DFT results

carbon (C) [Fd-3m, cubic], Fe at a substitutional site (FeC) | r2SCAN meta-GGA | unpaired electrons (charge +1) 1 | unpaired electrons (charge 0) 0.0 | unpaired electrons (charge -1) 1 | local moment on the Fe atom (charge +1, in its PAW sphere) 1.03 μB | local moment on the Fe atom (charge -1, in its PAW sphere) 0.62 μB
CH3C(CH2)CH3 adsorbed on Si-terminated hexagonal MoSi2(10-11) | optB88-vdW//rev-vdW-DF2 (remark: the same calculation in rev-vdW-DF2 missed its lab check) | adsorption energy (negative if bound) -1.31 eV | formation energy (against CH4(g) and H2(g)) 1.96 eV